formula  space group  case  functional  result
LiSiBO4  I-4  at 600 K  r2SCAN meta-GGA  lattice thermal conductivity along the a axis within a single 100 nm grain 9.4 W/m-K; lattice thermal conductivity along the b axis within a single 100 nm grain 9.4 W/m-K; grain-interior phonon thermal conductivity parallel to c at 100 nm grain size 8.7 W/m-K
Ag2HgGeTeSe3  Cm  -  r2SCAN+rVV10  calculated band gap Eg 0.00 eV